First-principles data

Ba3NiRu2Ir3Sb6 [F222] by PBEsol => calculated bandgap 0.00 eV
ZnHf2 [I4/mmm, no. 139] by HSE06 => calculated bandgap 0.00 eV
Ni4PtMn [P2/m, no. 10] by PBEsol+DMFT => calculated bandgap 0.00 eV
VHf2Se4S2 [C2/m] by HSE06 (remark: doubtful) => calculated bandgap 0.26 eV
Pu [Fddd], (010) surface, 12.4 Å film by MS-B86bl => calculated bandgap 0.00 eV [measured: bulk Pu (γ, orthorhombic, Fddd): band gap 0 eV (metallic, no gap)]
PtSn2S4Se2 [Cm, no. 8], sheet, 1 layer thick by HSE06+D3 => calculated bandgap 1.97 eV
RuV7(100) surface [I4/mmm, no. 139], d_slab = 4.2 Å by HSE06 => calculated bandgap 0.00 eV
ZnRh5Mg4(110) surface [P4/mmm, no. 123], d_slab = 8.7 Å by r2SCAN+SOC => calculated bandgap 0.00 eV